DFT results

According to rSCAN, Hf2Ir2BiSb (P-4m2) has a calculated band gap of 0.63 eV.

According to HISS, TaSnS2Se2 (C2/m) has a calculated band gap of 0.00 eV.

According to B3PW91, SrCaAgP (F-43m) has a calculated band gap of 0.62 eV.

According to HSE06, Ta3AlC2 (P63/mmc) (at 16 GPa) has a calculated band gap of 0.00 eV.

At the r²SCAN level, RbK2InCl4 (P2/m) (-1.5% biaxial strain in the (001) plane) shows a calculated band gap of 3.77 eV.

At the WC level, Sc2O2S (P-3m1) (-1.5% uniaxial strain along [0001]) shows a calculated band gap of 2.07 eV.

According to HSE12s, Cd5S2Se3 (Imm2) has a calculated band gap of 1.74 eV.

At the MN15-L level, tialite (aluminium titanate) (+2.4% uniaxial strain parallel to [010]) shows a calculated band gap of 4.06 eV.

At the HSE12s+SOC level, Ta2Se3 (P21/m) (+1.2% biaxial strain in the (100) plane) shows a calculated band gap of 0.00 eV.

At the LDA level, HfZrMoCo (P4mm) (on the lattice of HfZrMoRh) shows a calculated band gap of 0.00 eV.

According to GW (G₀W₀@HSE06), RbAlAsH (P3m1) has a calculated band gap of 3.57 eV.

At the HSE12s level, In2B5N6P (R3m) (lattice fixed to that of Ga2B5N6P) shows a calculated band gap of 0.00 eV.